First-principles data

InAl3O6 [Cm], under biaxial strain of +0.8% in the (001) plane; SevenNet-l3i5 (machine-learned potential); volume: 10.5 A^3/atom
GeBiInSe4 [I-4m2]; GGA-PBEsol; formation energy: -0.26 eV/atom